reaction Al(CH3)(Cp)* → Al(Cp)* + CH3* on Al/Ru-terminated RuAl(110) | harmonic transition-state theory on r2SCAN+rVV10//rev-vdW-DF2 (remark: the same calculation in rev-vdW-DF2 missed its lab check on barriers; an adsorbate's ring lies on the surface, and has nearly left its metal; the slab's lower magnetic state isn't used) | log10 of the rate constant of the forward reaction in s⁻¹ at 200 °C 6.2 | log10 of the rate constant of the forward reaction in s⁻¹ at 300 °C 7.2 | log10 of the rate constant of the forward reaction in s⁻¹ at 400 °C 7.8 | log10 kb (s⁻¹ per site, unit coverages) at 300 °C 10.6